DFT results

Within DFT-HSE06, ScZrRuGa in P4mm is found to have a density of states within about 0.4 eV of the Fermi level of 0.227 states/eV per atom.

Within WC, Pt(Ni) in ZnCuNiSr in R3m, no. 160 (1 out of 8) is found to have a density of states within about 0.4 eV of the Fermi level of 0.498 states/eV per atom.

InZr₄N₂ in Cmcm, no. 63 was studied in DFT-HSE06, where its density of states within about 0.4 eV of the Fermi level equals 0.307 states/eV per atom.

Within optPBE-vdW, YV2Pd9 in P4/mmm is found to have a density of states within about 0.4 eV of the Fermi level of 0.797 states/eV per atom, a spin polarisation near the Fermi level of 63.21 % and a largest spin moment on one atom of 1.105 μB.

AlIn₃Ag₄Sr₂ in P-4m2, no. 115 was studied in OFR2, where its density of states within about 0.4 eV of the Fermi level equals 0.500 states/eV per atom.

Ga₄ZnCu₃Ca₂ in P-4m2, no. 115 was studied in optB88-vdW, where its density of states within about 0.4 eV of the Fermi level equals 0.428 states/eV per atom.

Within WC, Ga₂MgAg₂Y₂ in C2/m, no. 12 is found to have a density of states within about 0.4 eV of the Fermi level of 0.581 states/eV per atom.

Au(Mg)⁰ in AuMgBa in P-6m2, no. 187 (simulation box of 24 atoms) was studied in MS0, where its density of states within about 0.4 eV of the Fermi level equals 0.692 states/eV per atom.

Within DFT-PBEsol, P(S) (site 3 of 4) in VZrS₄ in Pc, no. 7 (1 out of 16) is found to have a density of states within about 0.4 eV of the Fermi level of 0.349 states/eV per atom, a spin polarisation near the Fermi level of 59.69 %, a net spin moment of the cell of 3.027 μB and a largest spin moment on one atom of 0.997 μB.

rutile ruthenium(IV) oxide was studied in MS2, where its density of states within about 0.4 eV of the Fermi level equals 0.506 states/eV per atom.

Within vdW-DF3-opt2, a neutral Ag vacancy (site 1 of 3) in Ba2Ag4Ga3Al in C222 (30-atom cell) is found to have a density of states within about 0.4 eV of the Fermi level of 0.607 states/eV per atom.

filled skutterudite Ru₄TbP₁₂ was studied in DFT-r2SCAN, where its density of states within about 0.4 eV of the Fermi level equals 0.337 states/eV per atom, its spin polarisation near the Fermi level equals -51.73 % and its largest spin moment on one atom equals 5.930 μB.